Simulation summary

We ran ωB97X-D3(BJ) on gaseous TiCl3(NHtBu) (name: (tert-butylamido)trichlorotitanium) and found that its shortest Ti-Cl distance (center to ligand) is 2.183 Å, its longest Ti-Cl distance (center to ligand) is 2.197 Å, its Ti-N distance is 1.819 Å, its smallest Cl-Ti-Cl angle is 110 degrees, its largest Cl-Ti-Cl angle is 111 degrees and its smallest Cl-Ti-N angle is 105 degrees. We ran ωB97X-D3(BJ) on gaseous TiCl4(OMe2) (name: tetrachloro(dimethyl ether)titanium) and found that its shortest Ti-Cl distance (center to ligand) is 2.190 Å, its longest Ti-Cl distance (center to ligand) is 2.207 Å, its Ti-O distance is 2.300 Å, its smallest Cl-Ti-Cl angle is 96 degrees, its largest Cl-Ti-Cl angle is 120 degrees and its smallest Cl-Ti-O angle is 81 degrees. We ran ωB97X-D3(BJ) on gaseous TiCl3(OSiMe3)⁻ (doublet, anion of: trichloro(trimethylsiloxo)titanium) and found that its shortest Ti-Cl distance (center to ligand) is 2.304 Å, its longest Ti-Cl distance (center to ligand) is 2.315 Å, its Ti-O distance is 1.830 Å, its smallest Cl-Ti-Cl angle is 108 degrees, its largest Cl-Ti-Cl angle is 109 degrees and its smallest Cl-Ti-O angle is 102 degrees. We ran ωB97X-D3(BJ) on gaseous TiCl4(SMe2) (name: tetrachloro(dimethyl sulfide)titanium) and found that its shortest Ti-Cl distance (center to ligand) is 2.190 Å, its longest Ti-Cl distance (center to ligand) is 2.201 Å, its Ti-S distance is 2.623 Å, its smallest Cl-Ti-Cl angle is 98 degrees, its largest Cl-Ti-Cl angle is 121 degrees and its smallest Cl-Ti-S angle is 80 degrees. When gaseous TiCl3(NSi2H6) (name: trichloro(disilylamido)titanium) is calculated with ωB97X-D3(BJ), the shortest Ti-Cl distance (center to ligand) is 2.179 Å, the longest Ti-Cl distance (center to ligand) is 2.187 Å, the Ti-N distance is 1.819 Å, the Cl-Ti-Cl angle is 111 degrees, the smallest Cl-Ti-N angle is 105 degrees and the largest Cl-Ti-N angle is 109 degrees.